Calculated properties

Crystal & System & Method & Remark & Mean reaction energy, ΔE_rxn, per molecule [eV] & Reaction energy for returning the most weakly bound molecule to the layer [eV] \\
\hline
pristine W(110) & full inhibitor layer of 1,3-diisopropylimidazol-2-ylidene (bound by IiPr → C9H15N2* + ½ H2), 1.48 nm² cell, 1.3 molecules per nm² & RPBE//r²SCAN+rVV10 & r2SCAN+rVV10 missed its lab check on layers' densities and losses & -0.71 & -0.52 \\
pristine Mo(110) & full inhibitor layer of C6H6 (bound by C6H6 → C6H5* + ½ H2), 1.54 nm² cell, 2.6 molecules per nm² & optB88-vdW//r²SCAN+rVV10 & r2SCAN+rVV10 missed its lab check on layers' densities and losses & -1.40 & -1.23 \\
OH-terminated amorphous Al₂O₃ (7.2 OH nm⁻²) & full inhibitor layer of acetylacetone (enol) (bound by Hacac + OH* → C5H7O2* + H2O), 1.11 nm² cell, 3.6 molecules per nm² & HSE06-D3(BJ)//r²SCAN+rVV10 & r2SCAN+rVV10 missed its lab check on layers' densities and losses; one patch of a glass that a learned potential made; the slab has a lower form & -0.31 & 0.13 \\
amorphous HfO2 with 6.7 OH per nm² & full inhibitor layer of 1-hexyne (bound by BuCCH + OH* → C6H9* + H2O), 1.19 nm² cell, 5.0 molecules per nm² & rev-vdW-DF2//r²SCAN+rVV10 & r2SCAN+rVV10 missed its lab check on layers' densities and losses; one patch of a glass that a learned potential made; the full layer is unfavourable at 200 °C and 100 Pa & 0.73 & 0.79 \\